Computed values

We ran r²SCAN+rVV10 on rev-vdW-DF2 geometries on an ordered monolayer of the phosphonic acid C6H2F5O3P (R-PO(OH)2 → RPO3H* + ½ H2, R = pentafluorophenyl) on (110) face of bare molybdenum (packing density 3.58 molecules/nm², 2 per supercell) (remark: not checked against measurements) and found that its energy of reaction per attached molecule starting from the unfunctionalised substrate and the gas (negative if downhill) is -3.31 eV and its bare-substrate work function is 4.75 eV. When the reaction O-Si(OEt)3* + NH2 → O-Si(OEt)2(OCHMe)* + NH3 (hydrogen abstraction by a radical; following O-H* + Si(OEt)4 → O-Si(OEt)3* + EtOH; the grafted Si is bonded to one O of the surface) on low-cristobalite SiO2(101) carrying 4.9 single (Q³) SiOH groups per 100 Å² (1.63 nm² surface cell) is calculated with rev-vdW-DF2//r²SCAN+rVV10 (remark: not checked against measurements), the E_rxn (non-interacting reactants to non-interacting products) is -0.55 eV, the ΔE (separated reactants → adsorbed products, before desorption) is -0.81 eV and the energy change on desorption of the product molecule (adsorbed → gas) is 0.26 eV. We ran optB88-vdW//rev-vdW-DF2 on the reaction AlH(CH3)2* → AlH(CH3)* + CH3* on the Al/Ni termination of NiAl(110) precovered by Cp at 2.4 per nm² (1.64 nm² surface supercell) (remark: this method puts whole depositions too far uphill; the layer rearranges into a higher form than its reference, and a lower one may exist; the search may have missed a lower arrangement of the layer) and found that its energy of reaction with all species adsorbed separately is 0.43 eV. When a Hf-site vacancy neighboring Nb replacing Hf in baddeleyite-type HfO2 (ground-state configuration in each charge state) is calculated with DFT (r2SCAN) (remark: not checked against measurements), the lowest eigenvalue of the elastic dipole tensor in charge state -3, with the Fermi level at the VBM (positive for lattice expansion) is -0.2 eV, the intermediate principal value of the elastic dipole tensor (positive = expansive) for charge state -3, Fermi level at the VBM is 0.8 eV and the highest elastic dipole principal value for the defect with charge -3, Fermi level at the top of the valence band (expansion positive) is 14.7 eV. We ran LAK on r²SCAN geometries on an O atom (bonded to 1 In and 2 Ga; 2.97 Å from the defect) at an O vacancy holding one H (charge -1; as H on metal; the missing O was bonded to 2 In and 1 Ga; nearest metals In at 1.6 Å, Ga at 1.8 Å, In at 2.5 Å, Ga at 3.1 Å and Ga at 3.3 Å) in indium gallium oxide (amorphous, 1 In per 2 Ga) (remark: such values missed their lab check; a learned potential made the glass; metals trap two of the electrons, and in HSE06 such forms are almost never as stable as charge +1) and found that its ¹⁷O QCC (C_Q) is 5.03 MHz. When the reaction B(C2H5)3(g) + NH2* → NH(B(C2H5)2)* + C2H6(g) (exchange with a surface group; the two bonds swap partners) at a surface Ga atom on otherwise H-terminated GaN(0001) (3/4 ML H, with an H-terminated Ga neighbour, 1.05 nm² supercell) is calculated with ωB97M-V//r²SCAN+rVV10 (remark: not checked against measurements; the surface rearranged as it relaxed), the ΔE‡ (from an intermediate) is 1.88 eV, the transition-state energy relative to the separated reactants is -0.25 eV and the reverse activation energy from the adsorbed products is 1.43 eV. When a Ga atom (bonded to 4 O at 1.81 to 1.86 Å) in amorphous Ga2O3 (sample 5, generated by quenching, no defect introduced) is calculated with HSE06 on r²SCAN geometries (remark: such values missed their lab check; a learned potential made the glass), the ⁷¹Ga quadrupolar coupling constant C_Q is 11.4 MHz. We ran rev-vdW-DF2 on the band of the antisymmetric C-H stretch of CH3 bonded to Si (the higher in wavenumber of 2 such; 2 modes per cell) at the reacting site after the step SiMe3(NMe2) → SiMe3* + NMe2* on clean β-Si3N4(0001) surface (1.5 nm² supercell) (remark: not checked against measurements; the product may have lower forms) and found that its infrared intensity I_⊥ (per cell, field perpendicular to the surface plane) is 2.8 km/mol. We ran harmonic transition-state theory on RPBE//rev-vdW-DF2 on the reaction SiH3CH3* → CH3* + SiH3* on Si-terminated tetragonal MoSi2(112) precovered with 3.6 (Cp) per nm² (1.65 nm² surface supercell) (remark: the layer rearranges into a higher form than its reference, and a lower one may exist; the barrier may be too high, as the path starts above the reactants' lowest state; the search may have missed a lower arrangement of the layer) and found that its log10 of the reverse rate constant in s⁻¹ at 300 °C, per site at unit coverages is -7.8. When the aqueous [TiOF3(OH)]²⁻/[TiF3(OH)2]²⁻ couple with H⁺ uptake is calculated with PBE0-D3(BJ)/SMD//B3LYP-D4 with 12 explicit outer waters (remark: the method's mean absolute error on like measurements is 0.19 V), the standard reduction potential vs. SHE is -0.63 V. When the reaction Zn-O + HBr → Zn-Br + H-O of one molecule with one Zn-O bond in amorphous InGaZnO4 (at one 2.05 Å bond picked for a low transition state, with the attacked Zn bonded to 4 O, and the leaving O to 2 Ga and 2 Zn at angles of 99°, 113° and 126° to the bond, before the molecule comes) is calculated with r²SCAN+rVV10 (remark: a learned potential made the glass), the q_Bader(attacked Zn) is 1.31 e and the Bader charge on the leaving O atom is -1.29 e. We ran rev-vdW-DF2//r²SCAN+rVV10 on the etch step *Zn + *SH + HI(g) → *Zn-I + H2S(g) (HI turning SH into H2S) on zinc-blende ZnS(110), with one H2S for each top Zn, a third of them split into SH and H (1.22 nm² cell) (remark: not checked against measurements) and found that its energy of the separated products relative to the separated reactants is -0.62 eV, its most favorable ΔE_r among the sites examined, with reactants and products both at infinite separation is -0.63 eV and its reaction energy before product desorption, relative to the separated reactants is -0.17 eV. We ran HSE06 on r²SCAN geometries on a Ga atom (bonded to 4 O; 3.64 Å from the defect) at an O vacancy holding two H (charge +2; as one H on metal and a hydroxyl; the missing O was bonded to 2 Ga and 1 Zn; nearest metals Ga at 1.6 Å, Zn at 2.7 Å, Ga at 2.8 Å, Ga at 2.8 Å and Ga at 3.1 Å) in a-InGaZnO (In:Ga:Zn = 1:2:1) (remark: such values missed their lab check; a learned potential made the glass; the sign means little, as η is near 1) and found that its ⁷¹Ga quadrupolar coupling constant C_Q is -19.6 MHz. When interstitial C neighboring Ti replacing Si in 4H-SiC (4H polytype, charge +1, spin 1/2, on the quasi-cubic site of Si, about Cs symmetry, nucleus: C with 1 C at 1.29 Å, 1 Si at 1.78 Å and 1 Ti at 2.07 Å, part of the defect, 1.29 Å from the atom with the most spin) is calculated with hybrid DFT (HSE06) (remark: this charge is never the stable one), the smallest-magnitude principal component of the carbon-13 HFC tensor is 18.5 MHz, the intermediate-magnitude principal value of the ¹³C hyperfine tensor is -28.7 MHz, the principal ¹³C hyperfine coupling constant of largest magnitude is -30.3 MHz and the core spin-polarisation contribution to the ¹³C Fermi contact term is -14.5 MHz. We ran r²SCAN with HSE06 band edges on a Ni interstitial in C-type Y2O3 (growth conditions chosen to minimise the dopant's formation energy, Ni chemical potential 0 eV referenced to the element) (remark: a lower state may be missing; not checked against measurements) and found that its E_f(q = +3, E_F = E_VBM) is -3.69 eV, its E_f(q = +2, E_F = E_VBM) is -3.08 eV, its E_f(q = +1, E_F = E_VBM) is -0.33 eV, its E_f(q = 0, E_F = E_VBM) is 3.04 eV, its E_f(q = -1, E_F = E_VBM) is 8.29 eV and its E_f(q = -2, E_F = E_VBM) is 13.83 eV. We ran DD-PBE0 on HSE06 geometries on interstitial C neighboring substitutional Al in diamond (C) (spin-1/2 center with charge 0 and roughly C1 symmetry) and found that its combined contribution of all aluminum atoms to the net spin magnetisation is 0.00 electrons and its combined contribution of all carbon atoms to the net spin magnetisation is 1.00 electrons.